DFT results

Q: What does TASK give for magnesium zinc arsenide (MgZn2As2) (P-3m1)?
A: The calculated direct–fundamental bandgap difference (TASK) is 0.45 eV.

Q: What does TASK give for CaCdSi2As4 (I-4)?
A: The calculated direct–fundamental bandgap difference (TASK) is 0.00 eV.

Task: estimate the TASK result for kyanite-type Al2GeO5 (P-1).
Answer: calculated direct–fundamental bandgap difference (TASK) 0.10 eV

Task: estimate the TASK result for barium gold oxide (BaAu2O2) (I4/mmm).
Answer: calculated direct–fundamental bandgap difference (TASK) 0.27 eV

Task: estimate the TASK result for CuPS (P31).
Answer: calculated direct–fundamental bandgap difference (TASK) 0.15 eV

Task: estimate the TASK result for CaMg2N2 (P-3m1).
Answer: calculated direct–fundamental bandgap difference (TASK) 0.16 eV

Task: estimate the TASK result for lithium hafnium arsenide (Li2HfAs2) (P-3m1).
Answer: calculated direct–fundamental bandgap difference (TASK) 0.98 eV

Task: estimate the TASK result for MgLi3GeP3 (C2221).
Answer: calculated direct–fundamental bandgap difference (TASK) 0.09 eV

Q: What does TASK give for TaO5As (P4/n)?
A: The calculated direct–fundamental bandgap difference (TASK) is 0.22 eV.

Task: estimate the TASK result for tin tantalum oxide (SnTa2O6) (P-31m).
Answer: calculated direct–fundamental bandgap difference (TASK) 0.38 eV

Task: estimate the TASK result for ZnAgPS4 (I-4).
Answer: calculated direct–fundamental bandgap difference (TASK) 0.00 eV

Q: What does TASK give for ordered Ge0.5Si0.5P (R3m)?
A: The calculated direct–fundamental bandgap difference (TASK) is 1.42 eV.

Q: What does TASK give for Be2B2O5 (Cc)?
A: The calculated direct–fundamental bandgap difference (TASK) is 0.02 eV.

Q: What does TASK give for ordered MgSe0.5S0.5 (R-3m)?
A: The calculated direct–fundamental bandgap difference (TASK) is 0.73 eV.

Task: estimate the TASK result for magnesium mercury zinc selenide (MgHg2ZnSe4) (I-42m).
Answer: calculated direct–fundamental bandgap difference (TASK) 0.00 eV

Q: What does TASK give for lithium beryllium phosphide (Li2Be5P4) (P-42m)?
A: The calculated direct–fundamental bandgap difference (TASK) is 0.00 eV.

Q: What does TASK give for PtNaSeS (C2/m)?
A: The calculated direct–fundamental bandgap difference (TASK) is 0.20 eV.

Q: What does TASK give for CdBaSiS4 (Ama2)?
A: The calculated direct–fundamental bandgap difference (TASK) is 0.00 eV.

Q: What does TASK give for Ta2YO5N (Pc)?
A: The calculated direct–fundamental bandgap difference (TASK) is 0.00 eV.

Task: estimate the TASK result for BaAu2SiS4 (I222).
Answer: calculated direct–fundamental bandgap difference (TASK) 0.39 eV

Task: estimate the TASK result for indium selenide (In2Se5) (C2).
Answer: calculated direct–fundamental bandgap difference (TASK) 0.07 eV

Task: estimate the TASK result for β-gallium(II) sulfide.
Answer: calculated direct–fundamental bandgap difference (TASK) 0.46 eV

Q: What does TASK give for Ti3MgLa2Ba2O12 (R-3m)?
A: The calculated direct–fundamental bandgap difference (TASK) is 0.00 eV.

Q: What does TASK give for lanthanum cadmium scandium oxide (LaCdScO4) (Pnma)?
A: The calculated direct–fundamental bandgap difference (TASK) is 0.10 eV.